Calculated properties

When RbV3Cl12 (rubidium vanadium chloride) [P-3] is calculated with r²SCAN+U+rVV10, the site moments (V) is 1.20 μB.

When Ca5Zn2Sb [I4/mcm] is calculated with r2SCAN, the site moments (Sb) is 0.03 μB.

When intermetallic ScFe6Ga6 [Immm] is calculated with r2SCAN, the site moments (Sc) is -0.24 μB.

When La4CoZn3 [P4/mmm] is calculated with r2SCAN, the site moments (Co) is 1.62 μB.

When MnO15P5 [P21/m] is calculated with r²SCAN+U+rVV10, the site moments (Mn) is 2.53 μB.

When Y5RuSi2 (yttrium ruthenium silicide) [Pbam] is calculated with r2SCAN, the site moments (Ru) is -0.04 μB.

When PuTa6Cl18 [R-3] is calculated with r²SCAN+U, the site moments (Pu) is 4.73 μB and the site moments (Ta) is -0.06 μB.

When intermetallic NiCu [Pnma] is calculated with r2SCAN, the site moments (Ni) is 0.51 μB.